Simulation summary

the reaction Al(CH3CH(CH2)CH3)3F* → Al(CH3CH(CH2)CH3)2F* + CH3CH(CH2)CH3* on Al-terminated γ-TiAl(110) by rev-vdW-DF2 -> Al-C bond length in the transition state (breaking bond) 3.09 angstrom, magnitude of the imaginary frequency at the transition state in the rigid-slab approximation 48 cm^-1, q_Bader(ads) at the TS -0.95 e, ZPE correction to E_a,fwd 0.00 eV
Al(CH3)Cl* → AlCl* + CH3* on Al-terminated θ-CuAl2(001) by rev-vdW-DF2 -> Al-C bond length in the transition state (breaking bond) 2.89 angstrom, magnitude of the imaginary frequency at the transition state in the rigid-slab approximation 87 cm^-1, ZPE correction to E_a,fwd -0.03 eV
reaction Al(C2H5)(Cp)* → Al(Cp)* + C2H5* on Al/Co-terminated CoAl(110) by rev-vdW-DF2 -> Al-C bond length in the transition state (breaking bond) 2.50 angstrom, magnitude of the imaginary frequency at the transition state in the rigid-slab approximation 83 cm^-1, q_Bader(ads) at the TS -0.32 e, ZPE correction to E_a,fwd -0.04 eV
Al(CH3)(ads) → Al(ads) + CH3(ads) on Ru(10-11) by rev-vdW-DF2 -> Al-C bond length in the transition state (breaking bond) 2.57 angstrom, magnitude of the imaginary frequency at the transition state in the rigid-slab approximation 174 cm^-1, q_Bader(ads) at the TS 0.99 e, ZPE correction to E_a,fwd -0.03 eV
the reaction Al(CH3)(Cp)* → Al(CH3)* + (Cp)* on Al/Ni-terminated NiAl(110) by rev-vdW-DF2 (remark: the saddle is mainly another motion than the bond's breaking) -> Al-C bond length in the transition state (breaking bond) 3.07 angstrom, magnitude of the imaginary frequency at the transition state in the rigid-slab approximation 40 cm^-1, q_Bader(ads) at the TS 0.19 e, ZPE correction to E_a,fwd -0.02 eV